DFT results

r²SCAN+rVV10 run on tetragonal Ba8AuP5 (I-4, no. 82) finished: electric field gradient V_zz at Au = 0.33 ×10²¹ V/m², EFG asymmetry parameter η at the Au site = 0.00, Au quadrupolar coupling constant C_Q (absolute value) = 4.31 MHz, highest NQR transition frequency for Au = 2.15 MHz
DFT (r2SCAN) run on tetragonal Sr4GeP (P4/mmm, no. 123) finished: electric field gradient V_zz at Sr = -1.65 ×10²¹ V/m², EFG asymmetry parameter η at the Sr site = 0.62, Sr quadrupolar coupling constant C_Q (absolute value) = 12.2 MHz, highest NQR transition frequency for Sr = 1.97 MHz, electric field gradient V_zz at Ge = 0.15 ×10²¹ V/m², EFG asymmetry parameter η at the Ge site = 0.00
DFT (r2SCAN) run on orthorhombic Zr2TiAu (Ama2, no. 40) finished: electric field gradient V_zz at Au = 1.03 ×10²¹ V/m², EFG asymmetry parameter η at the Au site = 0.94
DFT (r2SCAN) run on monoclinic Ca4IrAg (C2/c, no. 15) finished: electric field gradient V_zz at Ir = -30.4 ×10²¹ V/m², EFG asymmetry parameter η at the Ir site = 0.10, Ir quadrupolar coupling constant C_Q (absolute value) = 600 MHz, highest NQR transition frequency for Ir = 301 MHz
DFT (r2SCAN) run on orthorhombic V5Ru6Ir (Immm, no. 71) finished: electric field gradient V_zz at Ir = -2.27 ×10²¹ V/m², EFG asymmetry parameter η at the Ir site = 0.13, Ir quadrupolar coupling constant C_Q (absolute value) = 44.9 MHz, highest NQR transition frequency for Ir = 22.5 MHz
DFT (r2SCAN) run on orthorhombic La6AuIn5 (Immm, no. 71) finished: electric field gradient V_zz at Au = 2.52 ×10²¹ V/m², EFG asymmetry parameter η at the Au site = 0.27, Au quadrupolar coupling constant C_Q (absolute value) = 33.3 MHz, highest NQR transition frequency for Au = 16.9 MHz
DFT (r2SCAN) run on monoclinic Sc2IrSi2 (C2/m, no. 12) finished: electric field gradient V_zz at Ir = 12.8 ×10²¹ V/m², EFG asymmetry parameter η at the Ir site = 0.62, Ir quadrupolar coupling constant C_Q (absolute value) = 253 MHz, highest NQR transition frequency for Ir = 134 MHz
DFT (r2SCAN) run on Ca3IrGa3Ge2 (P-62m) finished: electric field gradient V_zz at Ir = -11.4 ×10²¹ V/m², EFG asymmetry parameter η at the Ir site = 0.00